{"compound": "Pt₃Ag", "space_group": "Pm-3m, #221", "system": "at the lattice parameters of Pt₃Zn", "method": "PBEsol", "mean Fermi speed [10⁵ m/s]": 4.610}
{"compound": "TlGaBi₂", "space_group": "P4/mmm, #123", "method": "PBE", "remark": "doubtful", "mean Fermi speed [10⁵ m/s]": 6.379}